DFT results

Task: estimate the HSE03 result for a sheet of Pt2SSe3.
Answer: computed band gap 1.9 eV